First-principles data

monoclinic C$_{2}$H$_{6}$NO$_{4}$RbS$_{2}$ (P2$_{1}$/c, no. 14) | r2SCAN+rVV10 shifted to the HSE06 gap | long-wavelength index of refraction: 1.59 | optical dielectric constant: 2.52 | real refractive index (589 nm): 1.60 | long-wavelength Δn: 0.017 | Δn at 589 nm: 0.018 | Abbe number V$_{d}$: 68
monoclinic manganese iron vanadium oxide (MnFeV$_{4}$O$_{12}$) (C2, no. 5) | r2SCAN+U shifted to the HSE06 gap | long-wavelength index of refraction: 2.23 | optical dielectric constant: 4.96 | real refractive index (589 nm): 2.46 | long-wavelength Δn: 0.187 | Δn at 589 nm: 0.371 | E$_{onset}$ (direct absorption, α = 1/μm): 1.96 eV
triclinic O$_{24}$Sb$_{3}$Sc$_{11}$ (P1, no. 1) | r2SCAN shifted to the HSE06 gap | long-wavelength index of refraction: 2.01 | optical dielectric constant: 4.04 | real refractive index (589 nm): 2.05 | long-wavelength Δn: 0.024 | Δn at 589 nm: 0.026 | Abbe number V$_{d}$: 38
RbBeH3 (P21/c) | r2SCAN shifted to the HSE06 gap | long-wavelength index of refraction: 1.58 | optical dielectric constant: 2.50 | real refractive index (589 nm): 1.61 | long-wavelength Δn: 0.011 | Δn at 589 nm: 0.013 | Abbe number V$_{d}$: 35
double perovskite MoO$_{6}$Sr$_{2}$Y | r2SCAN+U shifted to the HSE06 gap | long-wavelength index of refraction: 2.18 | optical dielectric constant: 4.74 | real refractive index (589 nm): 1.71 | long-wavelength Δn: 0.040 | Δn at 589 nm: 0.491 | E$_{onset}$ (direct absorption, α = 1/μm): 1.81 eV
Ti2(SO4)3 (P-1) | r2SCAN+U shifted to the HSE06 gap | long-wavelength index of refraction: 1.67 | optical dielectric constant: 2.78 | real refractive index (589 nm): 1.70 | long-wavelength Δn: 0.024 | Δn at 589 nm: 0.027 | Abbe number V$_{d}$: 27
trigonal silver scandium telluride (AgScTe$_{2}$) (P$\bar{3}$m1, no. 164) | r2SCAN+rVV10 shifted to the HSE06 gap | long-wavelength index of refraction: 3.48 | optical dielectric constant: 12.1 | real refractive index (589 nm): 4.61 | long-wavelength Δn: 0.049 | Δn at 589 nm: 1.206 | E$_{onset}$ (direct absorption, α = 1/μm): 1.67 eV
orthorhombic mercury zinc sulfide (Hg$_{2}$ZnS$_{3}$) (Cmc2$_{1}$, no. 36) | r2SCAN shifted to the HSE06 gap | long-wavelength index of refraction: 2.63 | optical dielectric constant: 6.91 | real refractive index (589 nm): 2.76 | long-wavelength Δn: 0.020 | Δn at 589 nm: 0.031 | E$_{onset}$ (direct absorption, α = 1/μm): 1.30 eV
Li2CdNiF6 (R3) | r2SCAN+U shifted to the HSE06 gap | long-wavelength index of refraction: 1.51 | optical dielectric constant: 2.27 | real refractive index (589 nm): 1.52 | long-wavelength Δn: 0.006 | Δn at 589 nm: 0.007 | Abbe number V$_{d}$: 71
orthorhombic potassium platinum selenide (K$_{2}$PtSe$_{2}$) (Immm, no. 71) | r2SCAN+rVV10 shifted to the HSE06 gap | long-wavelength index of refraction: 2.38 | optical dielectric constant: 5.67 | real refractive index (589 nm): 2.58 | long-wavelength Δn: 0.686 | Δn at 589 nm: 0.907 | E$_{onset}$ (direct absorption, α = 1/μm): 2.82 eV
cubic barium promethium uranium oxide (Ba$_{2}$PmUO$_{6}$) (Fm$\bar{3}$m, no. 225) | r2SCAN+U shifted to the HSE06 gap (remark: 4f levels left out) | long-wavelength index of refraction: 1.98 | optical dielectric constant: 3.90 | real refractive index (589 nm): 2.01 | Abbe number V$_{d}$: 36 | E$_{onset}$ (direct absorption, α = 1/μm): 5.45 eV | calculated absorption onset relative to the band gap: 1.47 eV
orthorhombic lanthanum gallium telluride (La$_{3}$GaTe$_{6}$) (Cmc2$_{1}$, no. 36) | r2SCAN+rVV10 shifted to the HSE06 gap | long-wavelength index of refraction: 2.90 | optical dielectric constant: 8.40 | real refractive index (589 nm): 3.47 | long-wavelength Δn: 0.076 | Δn at 589 nm: 0.263 | E$_{onset}$ (direct absorption, α = 1/μm): 1.73 eV
trigonal sodium thallium manganese bromide (NaTlMnBr$_{6}$) (P312, no. 149) | r2SCAN+U+rVV10 shifted to the HSE06 gap | long-wavelength index of refraction: 2.31 | optical dielectric constant: 5.32 | real refractive index (589 nm): 2.47 | long-wavelength Δn: 0.005 | Δn at 589 nm: 0.288 | E$_{onset}$ (direct absorption, α = 1/μm): 1.51 eV
α-O$_{3}$Pu$_{2}$ | r2SCAN shifted to the HSE06 gap | long-wavelength index of refraction: 2.77 | optical dielectric constant: 7.65 | real refractive index (589 nm): 2.82 | E$_{onset}$ (direct absorption, α = 1/μm): 1.39 eV | calculated absorption onset relative to the band gap: 0.08 eV | E$_{onset}$ (direct absorption, α = 10/μm): 1.53 eV; vs measured: O3Pu2 (phase not stated): refractive index 2.44 (at 671 nm)
trigonal sodium thallium manganese chloride (NaTl$_{3}$Mn$_{2}$Cl$_{8}$) (P$\bar{3}$m1, no. 164) | r2SCAN+U+rVV10 shifted to the HSE06 gap | long-wavelength index of refraction: 1.85 | optical dielectric constant: 3.41 | real refractive index (589 nm): 1.89 | long-wavelength Δn: 0.095 | Δn at 589 nm: 0.105 | Abbe number V$_{d}$: 27
stillwellite-type BBaO$_{5}$P | r2SCAN shifted to the HSE06 gap | long-wavelength index of refraction: 1.65 | optical dielectric constant: 2.72 | real refractive index (589 nm): 1.66 | long-wavelength Δn: 0.017 | Δn at 589 nm: 0.018 | Abbe number V$_{d}$: 83